According to r2SCAN+SOC, a (001)-oriented surface of Ag<sub>8</sub>Al (I4/mmm) (4.1 Å film) has a theoretical band-gap energy of 0.00 eV.